{"compound": "K2NaPuF8", "space_group": "I4/mmm, #139", "method": "r2SCAN+U", "theoretical direct gap E_g^dir [eV]": 2.18, "theoretical E_g^SOC [eV]": 1.98}
{"compound": "Ba8PdP2", "space_group": "C2/m, #12", "method": "DFT (r2SCAN)", "zz component of the P electric-field-gradient tensor in its principal axis system [×10²¹ V/m²]": 2.06, "phosphorus electric field gradient (EFG) asymmetry parameter": 0.10}
{"compound": "CaNiSn", "space_group": "C2/m, #12", "method": "DFT (r2SCAN)", "absorption cross section per unit volume of a small sphere in water from 400 to 700 nm [μm²/μm³]": 23, "absorption cross section per unit volume of a small sphere in water from 700 to 1350 nm [μm²/μm³]": 6.9}
{"compound": "RbLi2ScSb2", "space_group": "P-3m1, #164", "method": "r2SCAN+rVV10", "distance to the convex hull [meV/atom]": 37, "crystal binding energy relative to isolated atoms [eV per atom]": 3.13, "crystallographic density D_x [g/cm^3]": 4.03, "formation energy per atom including spin-orbit coupling [eV per atom]": -0.819}
{"compound": "Hf3VIn2C2", "space_group": "P3m1, #156", "method": "DFT (r2SCAN)", "maximum local spin magnetic moment μ_spin within a sphere [μB]": 0.92}
{"compound": "SrAlF6", "space_group": "Fm-3m, #225", "method": "DFT (r2SCAN)", "Al–F nearest-neighbor distance [Å]": 1.79, "Sr–F nearest-neighbor distance [Å]": 2.41}
{"compound": "CsAgScCl6", "space_group": "C2, #5", "method": "r2SCAN+rVV10", "distance to the convex hull [meV/atom]": 76, "crystal binding energy relative to isolated atoms [eV per atom]": 3.61, "crystallographic density D_x [g/cm^3]": 2.86}
{"compound": "Na2TcF6", "space_group": "P-3m1, #164", "method": "DFT (r2SCAN)", "Tc–F nearest-neighbor distance [Å]": 1.94, "Na–F nearest-neighbor distance [Å]": 2.38}
{"compound": "KCaRhCl6", "space_group": "P-31c, #163", "method": "r2SCAN+rVV10", "K 3p electron count per atom (filled states)": 6.0, "centre of gravity of the occupied K 3p states with respect to the top of the valence band [eV]": -11.99, "Rh 4d electron count per atom (filled states)": 7.6, "centre of gravity of the occupied Rh 4d states with respect to the top of the valence band [eV]": -1.90, "Cl 3p electron count per atom (filled states)": 5.5, "centre of gravity of the occupied Cl 3p states with respect to the top of the valence band [eV]": -2.34}
{"compound": "Ta3WMn4", "space_group": "Pmmm, #47", "method": "DFT (r2SCAN)", "CIELAB lightness L*": 82, "CIELAB a* (+ red, − green)": -2, "CIELAB yellow-blue coordinate b*": 1, "C*_ab": 2}
{"compound": "Pd2AuSe3", "space_group": "P-3m1, #164", "method": "DFT (r2SCAN)", "density of states at the Fermi level [per eV per atom]": 0.27}
{"compound": "Ta6W5Mo", "space_group": "Immm", "method": "DFT (r2SCAN)", "shear modulus of elasticity [GPa]": 73.4, "Young's modulus [GPa]": 201, "ν": 0.37, "crystallographic density D_x [g/cm^3]": 17.3, "modulus of hydrostatic compression [GPa]": 254, "Ranganathan–Ostoja-Starzewski anisotropy index": 0.17}
{"compound": "Ra4NpN5", "space_group": "I4, #79", "method": "DFT (r2SCAN)", "zz component of the Ra electric-field-gradient tensor in its principal axis system [×10²¹ V/m²]": 36.4, "radium electric field gradient (EFG) asymmetry parameter": 0.90}
{"compound": "Ni2PdPt", "space_group": "Cmmm", "method": "DFT (r2SCAN)", "net spin moment [μB/atom]": 0.61}
{"compound": "YMn2Si2", "space_group": "I4/mmm, #139", "method": "DFT (r2SCAN)", "ΔE_f [eV per atom]": -0.63}
{"compound": "Ca2Ag3Al", "space_group": "Fmmm, #69", "method": "DFT (r2SCAN)", "volume [Å^3/atom]": 23.2}